amorphous SiO2 with 4.1 OH per nm², band of the rock of CH3 bonded to Si (the 2nd highest in wavenumber of 3 such; one mode per cell) at the reacting site after the step O-H* + SiMe3(NEt2) → O-SiMe2(NEt2)* + CH4, 1.5 nm² cell by DFT-PBEsol (remark: not checked against measurements; one small patch, and a learned potential made the glass; the product may have lower forms; rough, from few k-points) -> total in-plane IR intensity per cell (both components added) 11 km/mol